We ran DFT (LDA) on a K3Cl2I(11-20) slab (#164) (6.9-Å-thick slab) and found that its electron affinity χ is 2.1 eV.